Calculated properties

C diffusion along the Σ5 (001) twist grain boundary in fcc Rh by RPBE (remark: the same calculation in r2SCAN missed its lab check) → ΔE for moving the solute from its most stable bulk Rh site to the segregation site (negative = downhill) -0.46 eV